First-principles data

* InGaO2 (R3m): PBE+D3(BJ) calculated E_g 0.19 eV
* rhombohedral ordered Sc0.5In0.25Al0.25N (R-3m, rhombohedral): HSE03 calculated E_g 2.37 eV